* monoclinic Tl₅USe₅ (C2/m): r²SCAN+rVV10 energy above the convex hull 69 meV/atom, atomization energy per atom 3.54 eV atom⁻¹, D_calc 7.91 g cm⁻³, heat of formation with spin-orbit effects included -0.648 eV atom⁻¹
* tetragonal LaVSn (P4/nmm): r2SCAN electronic density of states at the Fermi level N(EF) 0.25 per eV per atom
* orthorhombic Y₂ScCuAl₃Ge₂ (Amm2): r2SCAN enthalpy of formation -0.71 eV atom⁻¹
* orthorhombic Hf₃Pd₄Ge₂Si₂ (Immm): r2SCAN 5d orbital population per Hf atom (occupied states) 3.0, barycentre of the filled part of the Hf 5d band referenced to the Fermi energy -2.95 eV, 4d orbital population per Pd atom (occupied states) 9.2, barycentre of the filled part of the Pd 4d band referenced to the Fermi energy -4.44 eV, 4s orbital population per Ge atom (occupied states) 1.3, barycentre of the filled part of the Ge 4s band referenced to the Fermi energy -9.75 eV
* orthorhombic ScPd₆Ga (Cmmm): r2SCAN N_3d(EF) of Sc in states/(eV·Sc atom) 0.20, N_4d(EF) of Pd in states/(eV·Pd atom) 0.45, N_4s(EF) of Ga in states/(eV·Ga atom) 0.11, N_4p(EF) of Ga in states/(eV·Ga atom) 0.11
* beta-SnSe (Cmcm): r²SCAN+rVV10 shifted to the HSE06 gap na(589 nm) 6.79, b-axis refractive index at 589 nm 4.32, RI at 589 nm (along c) 6.18 [observed: SnSe (Pnma): refractive index 3.595 (long-wavelength limit, n infinity), refractive index 3.8 (at 589 nm)]
* Mn2RhCu (Pmm2): r2SCAN interband part of Im ε(ω) at a photon energy of 0.5 eV 43, interband part of Im ε(ω) at a photon energy of 0.75 eV 39, interband part of Im ε(ω) at a photon energy of 1 eV 36, interband part of Im ε(ω) at a photon energy of 1.25 eV 32, interband part of Im ε(ω) at a photon energy of 1.5 eV 31, interband part of Im ε(ω) at a photon energy of 2 eV 26
* CoMnCr2Se6 (R3): r2SCAN nearest-neighbour bond length d(Co–Se) 2.43 Å, nearest-neighbour bond length d(Cr–Se) 2.51 Å, nearest-neighbour bond length d(Mn–Se) 2.52 Å